Calculated properties

We ran rev-vdW-DF2 on the NH₃ adsorbate on Ru(101̄5) and found that its vibrational zero-point energy change accompanying adsorption is 0.1 eV, its net Bader charge of the adsorbate is 0.14 e, its ΔΦ_ads at an area of 1.35 nm² per adsorbate is -0.61 eV and its highest harmonic vibrational frequency of the adsorbate is 3440 cm⁻¹.

When CH3CH(CH3)OH adsorbed on Si/Ti-terminated C54-TiSi2(131) (axes a < b < c) is calculated with rev-vdW-DF2, the vibrational zero-point energy change accompanying adsorption is 0.03 eV, the net Bader charge of the adsorbate is 0.00 e, the ΔΦ_ads at an area of 1.11 nm² per adsorbate is -0.93 eV and the highest harmonic vibrational frequency of the adsorbate is 3565 cm⁻¹.

When CH₂CHCCH on a tetragonal MoSi₂(110) surface terminated by both Mo and Si atoms is calculated with rev-vdW-DF2, the vibrational zero-point energy change accompanying adsorption is 0.11 eV, the net Bader charge of the adsorbate is -1.83 e, the ΔΦ_ads at an area of 1.25 nm² per adsorbate is -0.17 eV and the highest harmonic vibrational frequency of the adsorbate is 3107 cm⁻¹.

When adsorbed CH₃Cl on Si-terminated NiSi₂(111) is calculated with rev-vdW-DF2, the vibrational zero-point energy change accompanying adsorption is 0.02 eV, the net Bader charge of the adsorbate is 0.00 e, the ΔΦ_ads at an area of 1.15 nm² per adsorbate is -0.29 eV and the highest harmonic vibrational frequency of the adsorbate is 3080 cm⁻¹.

We ran rev-vdW-DF2 on AlF₂I on Al/Co-terminated CoAl(110) (remark: a pose with a barely broken bond is lower; some starts fell apart, so it may be short-lived) and found that its vibrational zero-point energy change accompanying adsorption is 0.02 eV, its net Bader charge of the adsorbate is -0.41 e, its ΔΦ_ads at an area of 0.91 nm² per adsorbate is 0.55 eV and its highest harmonic vibrational frequency of the adsorbate is 520 cm⁻¹.

When 1,3-cyclohexadiene adsorbed on Mo(110) (chd: 1,3-cyclohexadiene) is calculated with rev-vdW-DF2, the vibrational zero-point energy change accompanying adsorption is -0.1 eV, the net Bader charge of the adsorbate is -1.02 e, the ΔΦ_ads at an area of 1.12 nm² per adsorbate is -0.84 eV and the highest harmonic vibrational frequency of the adsorbate is 2948 cm⁻¹.

When adsorbed AlH₃ on Al-terminated Al₃Ta(110) is calculated with rev-vdW-DF2, the vibrational zero-point energy change accompanying adsorption is 0.1 eV, the net Bader charge of the adsorbate is -0.88 e, the ΔΦ_ads at an area of 1.4 nm² per adsorbate is 0.25 eV and the highest harmonic vibrational frequency of the adsorbate is 1845 cm⁻¹.

When the CH₄ adsorbate on Ir(211) is calculated with rev-vdW-DF2, the vibrational zero-point energy change accompanying adsorption is 0.01 eV, the net Bader charge of the adsorbate is 0.07 e, the ΔΦ_ads at an area of 1.09 nm² per adsorbate is -0.51 eV and the highest harmonic vibrational frequency of the adsorbate is 3076 cm⁻¹.

When adsorbed CH₃CHCH₂ on Si-terminated CoSi₂(111) is calculated with rev-vdW-DF2, the vibrational zero-point energy change accompanying adsorption is 0.03 eV, the net Bader charge of the adsorbate is -0.55 e, the ΔΦ_ads at an area of 1.12 nm² per adsorbate is -0.70 eV and the highest harmonic vibrational frequency of the adsorbate is 3011 cm⁻¹.

We ran rev-vdW-DF2 on the cyclopentadienyl complex [AlCp(N(CH₃)₂)2] on the (Al,Ir)-terminated IrAl(110) facet and found that its vibrational zero-point energy change accompanying adsorption is 0.03 eV, its net Bader charge of the adsorbate is -0.16 e, its ΔΦ_ads at an area of 1.79 nm² per adsorbate is -0.77 eV and its highest harmonic vibrational frequency of the adsorbate is 3082 cm⁻¹.

We ran rev-vdW-DF2 on SiI₂ on Si-terminated RhSi(011) in the MnP structure, indexed with b < a < c (remark: some starts fell apart, so it may be short-lived) and found that its vibrational zero-point energy change accompanying adsorption is 0.03 eV, its net Bader charge of the adsorbate is 0.22 e, its ΔΦ_ads at an area of 1.58 nm² per adsorbate is -0.09 eV and its highest harmonic vibrational frequency of the adsorbate is 359 cm⁻¹.

We ran rev-vdW-DF2 on HCN adsorbed on the Mo/N-terminated (001) surface of β-Mo₂N and found that its vibrational zero-point energy change accompanying adsorption is 0.02 eV, its net Bader charge of the adsorbate is -1.18 e, its ΔΦ_ads at an area of 1.08 nm² per adsorbate is 0.17 eV and its highest harmonic vibrational frequency of the adsorbate is 2687 cm⁻¹.

When AlH2(dmap) adsorbed on Al/Ni-terminated NiAl(110) (dmap: 1-dimethylamino-2-propoxide) is calculated with rev-vdW-DF2, the vibrational zero-point energy change accompanying adsorption is 0.02 eV, the net Bader charge of the adsorbate is -0.01 e, the ΔΦ_ads at an area of 0.94 nm² per adsorbate is -1.82 eV and the highest harmonic vibrational frequency of the adsorbate is 3044 cm⁻¹.

We ran rev-vdW-DF2 on SiCl₂F₂ on Co/Si-terminated CoSi(100) (remark: an adsorbed state has a lower form, perhaps behind a barrier) and found that its vibrational zero-point energy change accompanying adsorption is 0.02 eV, its net Bader charge of the adsorbate is -0.03 e, its ΔΦ_ads at an area of 1.17 nm² per adsorbate is -0.24 eV and its highest harmonic vibrational frequency of the adsorbate is 949 cm⁻¹.

We ran rev-vdW-DF2 on adsorbed CH₃CH(CH₃)CH(CH₃)CH₃ on Al-terminated RuAl(100) and found that its vibrational zero-point energy change accompanying adsorption is -0.02 eV, its net Bader charge of the adsorbate is -0.11 e, its ΔΦ_ads at an area of 1.07 nm² per adsorbate is -0.25 eV and its highest harmonic vibrational frequency of the adsorbate is 3021 cm⁻¹.

We ran rev-vdW-DF2 on CH₂C(NH₂)NH₂ on Ni/Si-terminated NiSi(111) and found that its vibrational zero-point energy change accompanying adsorption is 0.06 eV, its net Bader charge of the adsorbate is -1.24 e, its ΔΦ_ads at an area of 1.16 nm² per adsorbate is -0.81 eV and its highest harmonic vibrational frequency of the adsorbate is 3470 cm⁻¹.